Simulation summary

According to PBE, W2Mg3B10 (P6/mmm, No. 191) has a total magnetic moment per atom of 0.00 μ_B/atom.

According to r2SCAN+rVV10, BiMnTe2I (C2/m) has a volume per atom of 31.9 Å³ per atom.